DFT results

Within ωB97M(2) with measured sublimation enthalpies and rev-vdW-DF2's formation energy of the solid, the reaction NbI5(g) + 9/2 SiH3CH3(g) → NbSi2(s) + 5/2 SiI2(g) + 27/4 H2(g) + 9/2 CH3(g) (remark: the same calculation in ωB97M-V missed its lab check) is found to have a 298 K reaction enthalpy of 10.65 eV.
Within optB88-vdW//rev-vdW-DF2, the dissociation step *(CH3)2NNH2 → *N(CH3)2 + *NH2 on the (111) facet of Cu (remark: not checked against measurements) is found to have a reaction energy at infinite separation of the adsorbed species of -0.50 eV.
interstitial H in amorphous In-Ga-Zn oxide (In:Ga:Zn = 1:4:1) (174-atom sample no. 7, Fermi level at the conduction band minimum, against ½H2) was studied in HISS (remark: a learned potential made the glass; not checked against measurements), where its defect formation energy at the lowest-energy site, q = +1 equals -0.45 eV and its lowest formation energy over sites at charge -1, considering only hydride configurations at -1 equals -0.47 eV.
Within ωB97M-V without VV10//ωB97X-D3(BJ), gaseous InMe3(NHMe2) (name: (dimethylamine)trimethylindium) (remark: not checked against measurements) is found to have an isotropic static electronic polarizability of 17.0 Å3.
The reaction Br* + H* → HBr (ligand's removal by adsorbed hydrogen; following HBr → Br* + H*) on bare W(110) (1.13 nm² cell) was studied in RPBE//r²SCAN+rVV10 (remark: not checked against measurements), where its reaction energy ΔE<sub>r</sub> to the isolated products equals 2.28 eV.
Within r²SCAN+rVV10, the reaction O(surface) + F2(g) → 2 F(surface) + 1/2 O2(g) on initially bare wurtzite ZnO(10-10) after replacing 1.5 O per nm² by 2 F apiece (1.34 nm² supercell) (remark: not checked against measurements) is found to have a cumulative average reaction energy up to this coverage, starting from zero of -4.89 eV.
Within r2SCAN, an In atom (bonded to 5 O; 3.81 Å from the defect) at an O vacancy holding two H (charge 0; as two H on metals; the missing O was bonded to 2 In and 2 Zn; nearest metals Zn at 2.0 Å, In at 2.1 Å, In at 2.2 Å, Zn at 2.5 Å and Zn at 3.4 Å) in amorphous multicomponent oxide with In, Ga and Zn cations in a mole ratio of 2:1:1 (remark: such values missed their lab check, which had only other elements; a learned potential made the glass; the sign means little, as η is near 1) is found to have a C_Q (e²qQ/h) of ¹¹⁵In of 184 MHz and an electric field gradient asymmetry parameter of 0.90.
the Nb–Bi pair (neutral atoms, isolated) (state: lowest found, energy reference: free atoms) was studied in scalar-relativistic MP2 (remark: not checked against measurements; lacks spin-orbit coupling, which matters here; less sure, as one determinant describes the pair poorly), where its interaction energy ΔE<sub>int</sub> at 1.5 Å equals 40.68 eV.
Within one-shot HSE06 on r²SCAN+rVV10 orbitals and geometries, a free-standing (011) film of 8 cation layers cut from polar orthorhombic (Pca21) Hf0.5Zr0.5O2 (polar axis c, Hf and Zr in alternate planes, with 1 HF taken up on each face per 37 Å² cell) (remark: this method missed its lab check; it may have no barrier to the lower form; sensitive to the arrangement of H; only metastable; the k-mesh can miss a band edge) is found to have a bulk-referenced ionization potential of the positively polarized surface of 7.77 eV and an ionisation energy I from bulk E<sub>v</sub> at the surface with negative bound charge of 9.70 eV.
A N interstitial in β-silicon nitride (total magnetic moment 1 μB for q = 0 and 0 μB for q = -1, metastable configuration at q = -1) was studied in HSE06 (remark: from an extrapolated curve; such barriers missed their lab check, and real ones can be far lower), where its classical hole capture barrier at charge -1 from the configuration coordinate diagram equals 0.92 eV.
the H interstitial at the a-SiO<sub>2</sub>/a-InGaZnO<sub>4</sub> interface, structural model 2 (d = 0.1 Å from interface 1 into a-InGaZnO<sub>4</sub>, bonding: 1 O (q = +1), 1 In + 1 Zn (q = -1)) was studied in TASK (remark: one site in one model; the glass itself may hold the carrier; the same calculation in HSE06 missed its lab check), where its Fermi level above the amorphous InGaZnO<sub>4</sub> VBM at which charge states +1 and -1 have equal formation energy equals 2.33 eV.
Within LC-ωPBE-D3(BJ)/SMD//B3LYP-D4 with no outer waters, the aqueous conversion of [AgCl(H2O)2] (distorted T-shaped, singlet) to [AgCl(H2O)] (linear, singlet) (stoichiometry completed with H₂O(l)) (remark: not checked against measurements) is found to have a ΔG⦵ at 25 °C of -6.4 kJ mol⁻¹.
Triisobutylaluminium adsorbed on a-SiO<sub>2</sub> slab with 4.1 surface OH per nm² (cell footprint 1.45 nm², gas pressure set to 10 Pa) was studied in transition-state theory on optB88-vdW//r²SCAN+rVV10 (remark: not checked against measurements; one patch of a glass that a learned potential made; the slab has a lower form), where its log10 of the equilibrium site occupancy (fraction of sites) by the intact molecule at 250 °C, neglecting reactions equals -0.3.
V_O(2H) in amorphous InGaZnO<sub>4</sub> obtained with a 3 K/ps quench was studied in HSE06 (relaxed in HSE06) (remark: a learned potential made the glass; not checked against measurements; in r2SCAN it would probably ionise first at some sites), where its SD over sites of the lowest one-hop barrier, H moving among the metal atoms, q = 0 equals 0.32 eV, its RMS deviation from the site average of the lowest one-jump barrier in charge state 0, from two M–H to one M–H and one OH (M = metal) equals 0.43 eV and its site-to-site spread (1σ) in the lowest elementary-step reaction barrier from two metal-coordinated H to H<sub>2</sub> at charge 0 equals 0.16 eV.
an O dangling bond (backed by one Si) with Cl in place of the O near the interface of SiO2 on Si(001) (in the amorphous SiO<sub>2</sub>, 4.0 Å away from interface 1) was studied in HISS (remark: one site in one model; not checked against measurements), where its passivation reaction energy (negative if exothermic) exchanging atoms with Cl2 molecules and O2 molecules (Fermi level at mid-gap of Si) equals 0.14 eV.
An O atom (bonded to 1 In and 2 Ga at 1.85 to 2.10 Å) in amorphous In-Ga oxide (In:Ga = 1:1) (defect-free, quenched sample 3) was studied in r²SCAN with semicore states (remark: such values missed their lab check; a learned potential made the glass), where its ¹⁷O quadrupole coupling C_Q (eQV_zz/h) equals 5.64 MHz.